Computed values

r2SCAN meta-GGA run on Hf5Sc18LaN24 in I4/mmm, no. 139 finished: Young's modulus of elasticity = 403 GPa
r²SCAN+rVV10 run on SnPbP4N8 in Pc, no. 7 finished: Young's modulus of elasticity = 170 GPa
r²SCAN+rVV10 run on Ga2InZnAs3Te in Pmn2_1, no. 31 finished: Young's modulus of elasticity = 88 GPa
r2SCAN meta-GGA run on Sn11AgPd11ScSm12 in Amm2, no. 38 finished: Young's modulus of elasticity = 107 GPa
r2SCAN meta-GGA run on Ti2HfN3 in C2/m, no. 12 finished: Young's modulus of elasticity = 440 GPa
r²SCAN+rVV10 run on SnAl3In4Zn2MgSbN12 in P1, no. 1 finished: Young's modulus of elasticity = 195 GPa
r2SCAN meta-GGA run on BeZn7TeSe7 in P3m1, no. 156 finished: Young's modulus of elasticity = 79 GPa
r2SCAN meta-GGA run on Al10Pd39IrLa6Ca4 in Pmm2, no. 25 finished: Young's modulus of elasticity = 134 GPa